Simulation summary

* PbPdCo$_{2}$O$_{4}$ (P2/m): PBEsol (remark: doubtful) density of electronic states g(E) within roughly 0.2 eV on either side of the Fermi level 0.309 states/eV per atom
* Ge$_{9}$Si (I-4m2), strained +1.5% in shear between [100] and [001]: GFN1-xTB (tight binding) (remark: without LO-TO splitting) highest Γ-point phonon frequency 314 1/cm